DFT results

compound; case; theory; remark; quadrupole coupling C_Q of ¹⁷O [MHz]; field-gradient asymmetry η
amorphous InGaZnO4 (cooled at 3 K/ps); "O atom (bonded to 1 In, 1 Ga and 1 Zn; 3.28 Å from the defect) at interstitial H (charge -1; as H on metal; nearest metals In at 1.8 Å, Ga at 1.9 Å, Ga at 2.5 Å, Ga at 2.8 Å and In at 3.8 Å)"; DFT (r2SCAN); "such values missed their lab check; a learned potential made the glass; usually not the lowest form at this charge; includes a lasting rearrangement of the glass"; 4.75; 0.46